When the point defect P<sub>Te</sub> (site 6 of 6) in Cd3 Hg2 Te6 Zn1 in P1, No. 1 (site fraction 1/18) is calculated with HSE (remark: doubtful: it includes the strain energy of another functional's geometry), the substitutional energy is 1.90 eV.